Simulation summary

| Formula | Space group | System | Theory | Remark | ΔEf [eV] |
|---|---|---|---|---|---|
| W3VS7Se | Pm | neutral V-on-W antisite (next to 4 S and 2 Se), 24-atom cell, from the pure elements | HSE06+D3(BJ) | doubtful: it includes the strain energy of another functional's geometry | 0.08 |